Computed values

According to HSE06 with spin–orbit coupling, holes in AgCuCdSiSe4 (I-4) has a maximum S²σ/τ at room temperature for abs(S) ≥ 100 μV/K of 14 ×10¹⁰ W/(m K² s).